Compound  Symmetry  Case  observed  Functional  Result
S2Sc5  #15  -  -  DFT (r2SCAN)  bulk elastic modulus 76 GPa
IrNi2  #71  -  -  r²SCAN, from the Fermi surface  average plasma frequency ωp 5.46 eV
KNb2O6Sr  #123  -  -  DFT (r2SCAN)  rms Fermi velocity 6.25 10⁵ m/s; a-axis plasma energy ħω_p 3.79 eV; b-axis plasma energy ħω_p 3.79 eV; Drude plasma frequency for E ∥ c 3.89 eV
NaLa2TaO6  P21/c  (11-3) surface  -  DFT (r2SCAN)  surface energy per unit area 0.97 J/m^2
Ba3MoN3  #176  -  -  hybrid DFT (HSE06)  phonon mean free path at which the normalized cumulative κL reaches 0.5 (BTE with HSE06, T = 300 K) 40.0 nm; relative contribution of four-phonon processes to the scattering of heat-carrying modes at room temperature, from the Boltzmann transport equation with HSE06 11.1 %
Al2NP  #164  -  -  DFT (r2SCAN)  calculated minimum direct energy gap 2.40 eV
tetragonal barium tungstate  -  -  static permittivity 8.1 (scheelite, ceramic, microwave frequency)  DFT (r2SCAN)  static k value 8.7
AuLuS2  #194  -  -  DFT (r2SCAN)  cell volume per atom 25.1 Å³ per atom
GeHf3O8  #121  (105) facet  -  DFT (r2SCAN)  surface energy per unit area 1.66 J/m^2
Ag2GeHgSe4  #121  -  -  DFT (r2SCAN)  shear modulus of elasticity 13 GPa; Young modulus 36 GPa
O4PtSn  #65  (010) facet  -  DFT (r2SCAN)  vacuum work function 6.24 eV
Cu3La4MoO12  #11  -  -  r²SCAN+U  density 5.75 g/cm³; formation energy ΔEcp relative to the most competing phases 16 meV/atom
Cu3Au-type Mn3Sb  -  -  -  DFT (r2SCAN)  bulk elastic modulus 71 GPa
ordered ZnTe0.5S0.5  #115  -  -  r²SCAN+rVV10  density 5.13 g/cm³; formation energy ΔEcp relative to the most competing phases 66 meV/atom; cohesive energy of the solid 2.92 eV atom⁻¹
cubic strontium chromite  -  -  -  DFT (r2SCAN)  shear modulus of elasticity 114 GPa; Young modulus 285 GPa
CsP3O8  P-1  -  -  r²SCAN+rVV10  shear modulus of elasticity 12 GPa; Young modulus 30 GPa
KSrP  Pnma  -  -  DFT (r2SCAN)  calculated minimum direct energy gap 1.98 eV
MnO12Sb4  #3  temperature: 300  -  hybrid DFT (HSE06)  relative contribution of four-phonon processes to the scattering of heat-carrying modes at room temperature, from the Boltzmann transport equation with HSE06 7.5 %; phonon mean free path at which the normalized cumulative κL reaches 0.5 (BTE with HSE06, T = 300 K) 60.1 nm
MgO5Zr2  #63  -  -  a learned potential, Reuss's bound at 300 K, on a structure that the potential relaxed and DFT didn't  Reuss-averaged bulk modulus BR at room temperature (ML potential) 151.9 GPa
SnO2  I-42d  -  SnO2 (phase not stated): band gap 3.6 eV (macroscopic bulk)  hybrid DFT (HSE06)  calculated energy band gap 4.01 eV
Sc4NiPt2  I4/mmm  -  -  DFT (r2SCAN)  cell volume per atom 18.1 Å³ per atom
NiPt2  #62  (012) facet  -  DFT (r2SCAN)  vacuum work function 5.17 eV
AsNb2S10  #18  -  -  hybrid DFT (HSE06)  average in-plane hole effective mass (HSE06) 2.00 m0
Ti2GaC MAX phase  P63/mmc  -  -  DFT (r2SCAN)  signed spin polarisation of the current (majority +, minority −) 0.00 %; lowest intraband plasma frequency over all polarization directions 1.96 eV; maximum directional plasma frequency ωp,max 4.55 eV; product of bulk resistivity and electron mean free path 16.8 10⁻¹⁶ Ω m²; ρ × λ (best axis) 12.6 10⁻¹⁶ Ω m²; ρλ figure of merit along the least favorable axis 52.2 10⁻¹⁶ Ω m²